Calculated properties

Task: estimate the DFT-HSE06 result for NbCrAlO6 (No. 102).
Answer: calculated min. direct gap 1.66 eV

Q: What does r2SCAN+U give for AuNiF5 (No. 15)?
A: The calculated min. direct gap is 2.05 eV and the bandgap calculated with spin–orbit coupling (SOC) is 2.06 eV.

Q: What does r2SCAN+rVV10 give for Ba5Na2Br12 (No. 12)?
A: The calculated min. direct gap is 4.55 eV.

Task: estimate the DFT-r2SCAN result for BaMg2F6 (P4/mmm).
Answer: calculated min. direct gap 8.19 eV

Task: estimate the DFT-r2SCAN result for MgP3O9 (Cc).
Answer: calculated min. direct gap 0.54 eV

Task: estimate the DFT-HSE06 result for C5H11N13O7 (No. 2).
Answer: calculated min. direct gap 3.54 eV and bandgap calculated with spin–orbit coupling (SOC) 3.53 eV

Q: What does DFT-HSE06 give for Cs3PtO4 (I4/mmm)?
A: The calculated min. direct gap is 2.08 eV.

Task: estimate the DFT-r2SCAN result for SrCaGe2N4 (I-4).
Answer: calculated min. direct gap 3.20 eV

Q: What does DFT-HSE06 give for Pb5Te4S (No. 166)?
A: The calculated min. direct gap is 1.02 eV, the bandgap calculated with spin–orbit coupling (SOC) is 0.15 eV and the calculated lowest direct bandgap including spin-orbit interaction is 0.15 eV.

Q: What does DFT-HSE06 give for spinel manganese ferrite?
A: The calculated min. direct gap is 1.63 eV.

Task: estimate the r2SCAN+U+rVV10 result for VTl2RbI6 (No. 146).
Answer: calculated min. direct gap 0.97 eV and bandgap calculated with spin–orbit coupling (SOC) 0.74 eV

Task: estimate the DFT-HSE06 result for SnSr5Te6 (No. 12).
Answer: calculated min. direct gap 2.74 eV, bandgap calculated with spin–orbit coupling (SOC) 2.38 eV and calculated lowest direct bandgap including spin-orbit interaction 2.67 eV